DFT results

Crystal & Space group & System & Method & Result \\
\hline
TaCo2Ag & Fm-3m & - & DFT (PBE) & V/N 13.7 A^3/atom \\
cubic ZnN$_2$O$_6$ & Pa-3 & - & DFT (PBEsol) & a-axis length 7.495 angstrom \\
rock-salt MgS & Fm-3m & (001) surface, 7.8 Å film & HSE06@PBE & theoretical smallest direct gap 4.191 eV \\
rhombohedral ordered Ga$_{0.5}$Al$_{0.5}$ & R-3m & (10-10) slab, 6.7 Å slab & DFT (PBEsol) & E$_{vac}$ − E$_F$ 4.17 eV \\